DFT results

| crystal | symmetry | system | method | electron affinity [eV] |
|---|---|---|---|---|
| gallium vanadium molybdenum oxide (Ga2VMoO6) | C2/c | (0 0 1) surface, terminated by 3 O over Ga, from the bulk band edges | r2SCAN+U | 3.58 |
| sodium indium chloride (Na3InCl6) | P-31c | (10-10) surface, terminated by half a layer of Na over 2 Cl, from the bulk band edges | HSE06 hybrid DFT | 2.62 |
| sodium niobium oxide (NaNb3O8) | Ibam | (0 1 1) surface, terminated by O over O, from the bulk band edges | r2SCAN meta-GGA | 5.53 |
| silver indium gallium selenide (Ag3InGa2Se6) | I-4 | (1 1 0) surface, terminated by Se over Ag3Ga3Se4, from the bulk band edges | HSE06 hybrid DFT | 4.77 |
| clinopyroxene ZnSiO3 | C2/c | (1 1 0) surface, terminated by O over Zn, from the bulk band edges | HSE06 hybrid DFT | 3.68 |
| Ti2Ag2P2S11 | Pnma | (0 0 1) surface, terminated by 2 S over 2 Ag, from the bulk band edges | r2SCAN+rVV10 | 5.00 |
| α-ZnP2O6 | - | (1 1 0) surface, terminated by O over P, from the bulk band edges | HSE06 hybrid DFT | 4.41 |
| Tutton's salt Cs2Mn(SO4)2·6H2O | - | (0 1 0) surface, terminated by O over OH, from the bulk band edges | HSE06 hybrid DFT | 1.04 |